Computed values

| formula | symmetry | method | computed smallest direct gap [eV] |
|---|---|---|---|
| Al$_{5}$GaAs$_{6}$ | Pm | PBE0@PBE | 2.706 |